With rev-vdW-DF2, we obtain for the reaction Ni(CH2CHCH2)(Cp)* → Ni(CH2CHCH2)* + (Cp)* on Ni(111) (remark: the saddle is mainly another motion than the bond's breaking) a Ni–C distance in the transition state, breaking bond of 1.99 Å, a modulus of the imaginary harmonic frequency of the transition structure on a rigid slab of 48 cm^-1, a q_ads(TS), net Bader charge of -0.23 e and a change in forward activation energy on including zero-point energy of -0.10 eV. With rev-vdW-DF2, we obtain for the reaction Ni(CO)4* → Ni(CO)3* + CO* on Al/Ni-terminated NiAl(110) precovered with 6.4 CO per nm² (A = 0.94 nm²) a Ni–C distance in the transition state, breaking bond of 2.13 Å, a modulus of the imaginary harmonic frequency of the transition structure on a rigid slab of 82 cm^-1, a q_ads(TS), net Bader charge of -0.88 e and a change in forward activation energy on including zero-point energy of -0.04 eV. Calculations on the reaction Ni(cyclo[CCHCHCHCH])(Cp)* → Ni(Cp)* + cyclo[CCHCHCHCH]* on Ni-terminated δ-Ni2Si(100) (axes b < a < c) with rev-vdW-DF2 yield a Ni–C distance in the transition state, breaking bond of 2.55 Å, a modulus of the imaginary harmonic frequency of the transition structure on a rigid slab of 57 cm^-1, a q_ads(TS), net Bader charge of -0.94 e and a change in forward activation energy on including zero-point energy of -0.05 eV. Calculations on the reaction NiCp2* → Ni(Cp)* + (Cp)* on Ni/Si-terminated NiSi(111) precovered with 1.9 (Cp) per nm² (1.54 nm² cell) with rev-vdW-DF2 (remark: DFT didn't follow the whole path) yield a Ni–C distance in the transition state, breaking bond of 2.63 Å, a modulus of the imaginary harmonic frequency of the transition structure on a rigid slab of 104 cm^-1, a q_ads(TS), net Bader charge of -1.73 e and a change in forward activation energy on including zero-point energy of -0.09 eV. Calculations on the dissociation of adsorbed Ni(CH2CHCH2)(CH2CCH2) into adsorbed Ni(CH2CHCH2) and CH2CCH2 on the Si-terminated NiSi2(111) surface with rev-vdW-DF2 yield a Ni–C distance in the transition state, breaking bond of 2.09 Å, a modulus of the imaginary harmonic frequency of the transition structure on a rigid slab of 24 cm^-1, a q_ads(TS), net Bader charge of -1.45 e and a change in forward activation energy on including zero-point energy of -0.04 eV.